With r²SCAN, we obtain for a neutral vacant Sr site (VSr) in Ga2Zn3Sr (space group P6/mmm, No. 191) (36-atom cell) a mean outward NN displacement Δr around the defect of -0.011 Å and a maximum atomic displacement in the host lattice of 0.416 Å.
Calculations on Sr4S3 (space group R-3m) with PET-MAD-S 1.6 (machine-learned potential) yield a mean atomic volume of 31.8 A^3/atom.